GFN1-xTB (tight binding) gives ordered In0.5Ga0.5N (P3m1) (+1% equibiaxial strain in (0001)) a frequency of the lowest Γ-point optical mode (negative values denote imaginary frequencies) of 78.72 cm⁻¹.